Simulation summary

Q: What does r²SCAN shifted to the HSE06 gap give for Rb3Pu(AsO4)2 (C2/m)?
A: The refractive index (589 nm, nearly ⊥ ab plane) is 1.68, the refractive index at 589 nm nearly normal to the ac plane is 1.68 and the 589 nm refractive index along an indicatrix axis inclined at 4° to a is 1.70.

Q: What does r2SCAN meta-GGA give for tetragonal zirconium nickel germanide (ZrNi$_2$Ge$_3$) (I4/mmm)?
A: The C$_{abs}$/V of a small sphere in water (400–700 nm) is 12 μm²/μm³ and the C$_{abs}$/V of a small sphere in water (700–1350 nm) is 4.2 μm²/μm³.

Task: estimate the r2SCAN meta-GGA result for tetragonal Sc$_2$CoGa$_8$ intermetallic (P4/mmm).
Answer: free-carrier plasma energy without interband screening 4.94 eV, lowest bare plasma energy over all polarisations 3.48 eV, position of the lowest plasmon resonance 14.84 eV, solar absorptance of an opaque sample 37 %, luminous transmittance T$_{lum}$ for a 10 nm thin film 12 % and spectral extent of optical hyperbolicity 0.00 eV

Q: What does r2SCAN meta-GGA give for trigonal calcium rhodium ruthenium oxide (CaRhRuO$_6$) (P$\bar{3}$1c)?
A: The m* of holes parallel to the (001) plane is 12 m₀ and the hole effective mass along c is 5.2 m₀.